[DFT (PBEsol)] ClCsFH (space group Ima2, orthorhombic), (010) face, 10.3 Å slab: electron affinity = 1.64 eV
[DFT (r2SCAN)] niningerite (MgS), (001) face, 7.8 Å slab: calculated band gap = 3.45 eV
[DFT (PBE)] cobalt nickel silicide CoNiSi4 (space group R-3m, rhombohedral), (11-20) face, 3.8 Å slab (remark: doubtful: it includes the strain energy of another functional's geometry): surface energy = 1.47 J/m2
[DFT (PBE)] TiMo (space group Cmmm), (010) surface, 7.0 Å film: surface energy = 2.20 J/m2
[PET-MAD-S 1.6 (machine-learned potential)] CuPt-ordered AsIn2P, (11-20) face, 6.3 Å slab: surface energy = 0.69 J/m2
[r²SCAN+rVV10] hafnium zirconium selenide HfZr2Se6 (space group P-31m, trigonal), 2D sheet, 1-layer slab: electron affinity = 5.14 eV
[DFT (r2SCAN)] BaPtZnGa intermetallic (space group R3m, rhombohedral), (11-20) face, 8.8 Å slab: work function = 2.92 eV
[DFT (PBEsol)] tantalum niobium phosphide TaNb3P4 (space group P1, triclinic), neutral P vacancy (site 1 of 4), 24-atom host supercell, chemical potentials taken from the elemental phases: formation energy = 4.54 eV
[DFT (PBE)] hafnium titanium silicide HfTiSi2 (space group P21/m, monoclinic), (010) face, 7.4 Å slab: work function = 3.75 eV
[MACE-MPA-0 (machine-learned potential)] FeRu2Co3Ni6 intermetallic (space group Cm, monoclinic): bulk modulus = 202 GPa
[PBE+D3] antifluorite Li2Se (space group Fm-3m, cubic), (111) face, 10.3 Å slab: surface energy = 0.52 J/m2
[DFT (PBE)] C4Mo3Si (space group P-43m, cubic): formation energy = 0.42 eV/atom